Calculated properties

We ran ωB97X-D3(BJ) on the transition state of the gas-phase oxidative addition Ir(acac)(cod) + CH3OH → IrH(CH3O)(acac)(cod) (singlet path; acac: acetylacetonate, cod: 1,5-cyclooctadiene) and found that its magnitude of the imaginary frequency is 1271 cm-1 and its total Hirshfeld charge on the first reactant's atoms is 0.14 e. When the transition state of the gas-phase protolysis Al(CH3CH(CH3)O)(CH3)2 + CH3SH → Al(CH3S)(CH3)2 + CH3CH(CH3)OH (singlet path) is calculated with ωB97X-D3(BJ), the magnitude of the imaginary frequency is 979 cm-1 and the total Hirshfeld charge on the first reactant's atoms is -0.10 e. When the transition state of the gas-phase protolysis In(CH3)2I + HI → In(CH3)I2 + CH4 (singlet path) is calculated with ωB97X-D3(BJ), the magnitude of the imaginary frequency is 978 cm-1 and the total Hirshfeld charge on the first reactant's atoms is 0.00 e. We ran ωB97X-D3(BJ) on the gas-phase protonolysis TS for Ta(OH)2I3 + H2O → Ta(OH)3I2 + HI (singlet path, step 1 of 2) and found that its magnitude of the imaginary frequency is 54 cm-1 and its total Hirshfeld charge on the first reactant's atoms is -0.14 e. When the TS for gas-phase activation of CH3OH by RuCl2(CO)2 via oxidative addition to form RuH(CH3O)Cl2(CO)2 (singlet path) is calculated with ωB97X-D3(BJ), the magnitude of the imaginary frequency is 941 cm-1 and the total Hirshfeld charge on the first reactant's atoms is 0.07 e. We ran ωB97X-D3(BJ) on the transition state of the gas-phase ligand exchange Al(CH3)2Cl + Si(CH3)3(N(CH3)2) → Al(N(CH3)2)(CH3)2 + SiCl(CH3)3 (singlet path) and found that its magnitude of the imaginary frequency is 126 cm-1 and its total Hirshfeld charge on the first reactant's atoms is -0.02 e. When the gas-phase protonolysis TS for SiHI2N(CH3)2 + HI → SiI3N(CH3)2 + H2 (singlet path) is calculated with ωB97X-D3(BJ), the magnitude of the imaginary frequency is 707 cm-1, the Si-H distance (additional bond between the two reactants) is 1.87 Å, the Si-H Mayer bond order (additional bond between the two reactants) is 0.20 and the total Hirshfeld charge on the first reactant's atoms is 0.24 e. We ran ωB97X-D3(BJ) on the TS for gas-phase activation of CH4 by CoCl2 via oxidative addition to form CoH(CH3)Cl2 (doublet path) and found that its magnitude of the imaginary frequency is 1191 cm-1, its total Hirshfeld charge on the first reactant's atoms is -0.14 e and its net spin population on the first reactant's atoms is 1.24. When the transition state of the gas-phase protolysis Mo(NH2)F5 + NH3 → Mo(NH2)2F4 + HF (singlet path) is calculated with ωB97X-D3(BJ), the magnitude of the imaginary frequency is 208 cm-1 and the total Hirshfeld charge on the first reactant's atoms is -0.08 e. When the transition state of the gas-phase oxidative addition Ru(chd)(CO)2 + H2S → RuH(chd)(SH)(CO)2 (singlet path; chd: 1,3-cyclohexadiene) is calculated with ωB97X-D3(BJ), the magnitude of the imaginary frequency is 672 cm-1 and the total Hirshfeld charge on the first reactant's atoms is 0.17 e. When the saddle point for the gas-phase IrCl(CO)3 + SiH(CH3)3 → IrH(CO)3 + SiCl(CH3)3 ligand-exchange reaction (singlet path, step 2 of 2) is calculated with ωB97X-D3(BJ), the magnitude of the imaginary frequency is 184 cm-1, the Ir-Si distance (additional bond between the two reactants) is 2.73 Å, the Ir-Si Mayer bond order (additional bond between the two reactants) is 0.33 and the total Hirshfeld charge on the first reactant's atoms is -0.01 e. We ran ωB97X-D3(BJ) on the transition state of the gas-phase oxidative addition Pt(CH3)2(cod) + Cl2 → Pt(CH3)2(cod)Cl2 (singlet path; cod: 1,5-cyclooctadiene) and found that its magnitude of the imaginary frequency is 60 cm-1 and its total Hirshfeld charge on the first reactant's atoms is 0.74 e. We ran ωB97X-D3(BJ) on the saddle point for the gas-phase SiCl(CH3)3 + GeH4 → SiHCl(CH3)2 + GeH3CH3 ligand-exchange reaction (singlet path) and found that its magnitude of the imaginary frequency is 419 cm-1, its Si-Ge distance (additional bond between the two reactants) is 2.71 Å, its Si-Ge Mayer bond order (additional bond between the two reactants) is 0.29 and its total Hirshfeld charge on the first reactant's atoms is -0.06 e. We ran ωB97X-D3(BJ) on the transition state of the gas-phase abstraction Ru(cymene)(chd) + OH → Ru(cyclo[CH2CHCHCHCHCH])(cymene) + H2O (doublet path; chd: 1,3-cyclohexadiene, cymene: p-cymene) and found that its magnitude of the imaginary frequency is 109 cm-1, its total Hirshfeld charge on the first reactant's atoms is 0.03 e and its net spin population on the first reactant's atoms is 0.15. We ran ωB97X-D3(BJ) on the transition state of the gas-phase ligand exchange Ni(Me-amd)2 + SiH2Cl2 → Ni(Me-amd)Cl + SiH2ClN(C(CH3)(NCH3))(CH3) (triplet path, step 2 of 2; Me-amd: N,N'-dimethylacetamidinate) and found that its magnitude of the imaginary frequency is 100 cm-1, its total Hirshfeld charge on the first reactant's atoms is 0.26 e and its net spin population on the first reactant's atoms is 1.95. We ran ωB97X-D3(BJ) on the transition state of the gas-phase ligand exchange Rh(Me-amd)(CO)2 + Si2H6 → RhH(CO)2 + CH3NC(CH3)N(CH3)SiH2SiH3 (singlet path; Me-amd: N,N'-dimethylacetamidinate) and found that its magnitude of the imaginary frequency is 66 cm-1, its Rh-Si distance (additional bond between the two reactants) is 2.78 Å, its Rh-Si Mayer bond order (additional bond between the two reactants) is 0.23 and its total Hirshfeld charge on the first reactant's atoms is 0.10 e. We ran ωB97X-D3(BJ) on the gas-phase protonolysis TS for MoO2F2 + H2O2 → MoO2(OOH)F + HF (singlet path) and found that its magnitude of the imaginary frequency is 561 cm-1 and its total Hirshfeld charge on the first reactant's atoms is -0.10 e. We ran ωB97X-D3(BJ) on the activated complex of the gas-phase reaction in which SiH2Cl2 silylates IrCl3 to yield Ir(SiHCl2)Cl2 and HCl (triplet path, step 2 of 2) and found that its magnitude of the imaginary frequency is 692 cm-1, its Ir-H distance (additional bond between the two reactants) is 1.62 Å, its Ir-H Mayer bond order (additional bond between the two reactants) is 0.54, its total Hirshfeld charge on the first reactant's atoms is -0.12 e and its net spin population on the first reactant's atoms is 1.96. When the gas-phase protonolysis TS for TaBr3Cl2 + HCl → TaBr2Cl3 + HBr (singlet path) is calculated with ωB97X-D3(BJ), the magnitude of the imaginary frequency is 543 cm-1 and the total Hirshfeld charge on the first reactant's atoms is 0.00 e. When the second transition state in the aqueous cleavage of the Ge-O bond of Ge(GeH3)3-OH (a cluster model of germanium) by F⁻ (3 further explicit waters, etchant at 1 mol/L, associative path; at this point: Ge-O breaks and H transfer) is calculated with B3LYP-D4/C-PCM, the magnitude of the imaginary frequency is 616 cm-1. We ran ωB97X-D3(BJ) on the transition state of the gas-phase protolysis WHCp2(OH) + H2O → WCp2(OH)2 + H2 (singlet path) and found that its magnitude of the imaginary frequency is 732 cm-1, its W-H distance (additional bond between the two reactants) is 1.90 Å, its W-H Mayer bond order (additional bond between the two reactants) is 0.27 and its total Hirshfeld charge on the first reactant's atoms is 0.12 e. When the transition state of the gas-phase protolysis Si(NH2)3(OCH3) + NH3 → Si(NH2)4 + CH3OH (singlet path) is calculated with ωB97X-D3(BJ), the magnitude of the imaginary frequency is 944 cm-1 and the total Hirshfeld charge on the first reactant's atoms is -0.18 e. When the transition state of the gas-phase protolysis TaCl5 + HBr → TaBrCl4 + HCl (singlet path) is calculated with ωB97X-D3(BJ), the magnitude of the imaginary frequency is 545 cm-1 and the total Hirshfeld charge on the first reactant's atoms is -0.03 e.